First-principles data

crystal; symmetry; case; method; computed energy band gap [eV]
CuTaTi(100) surface; P4/nmm; 4.8-Å-thick slab; HSE06; 0.0
TiSe2O6; P21/c; -; HSE06; 4.0
Hf₂Ni₂Zn₃; C2/m; -; HSE06; 0.0
ordered Sn₀.₂₅Si₀.₇₅(100) surface; Pmmn; 8.1 Å slab, dangling bonds saturated with H; r2SCAN; 1.5
Ni₃V(001) surface; Pmmn; 8.7-Å-thick slab; SOGGA; 0.0
ordered Ta₀.₈Nb₀.₂W; Cmmm; -; r2SCAN; 0.0
Th2Pb2IBr11; P1; -; PBEsol; 2.9
Ag₈Au(100) surface; I4/mmm; 17.2-Å-thick slab; vdW-DF; 0.0